Calculated properties

## SnAl2CaO6 [R32], 15 GPa
SCAN results
calculated smallest direct gap: 1.916 eV

## ordered Si0.5Ge2.5N4 [Pm]
HSE03 results
calculated smallest direct gap: 3.789 eV

## ordered Sn0.5Si0.5O2 [Cmmm]
DFT-LDA results
calculated smallest direct gap: 1.829 eV

## BiSbTe3 [Pmc21], (001)-plane biaxial strain: +0.8%
r2SCAN+rVV10 results
calculated smallest direct gap: 0.566 eV

## CdPdP4 [Pc], lattice parameters set to PdZnP4 values
GGA-PBEsol results
calculated smallest direct gap: 0.636 eV

## ordered K0.5Na0.5TaO3 [P4/mmm]
PBE0@PBE results
calculated smallest direct gap: 4.794 eV

## CuAlTe2 [I-42d]
HSEsol results
calculated smallest direct gap: 2.173 eV
experiment: band gap = 2.06 eV (approximate)

## ordered Cd0.5Hg0.5Se0.5Te0.5 [R3m], (0001)-plane biaxial strain: +3%
HSE06+D3(BJ) results
calculated smallest direct gap: 0.331 eV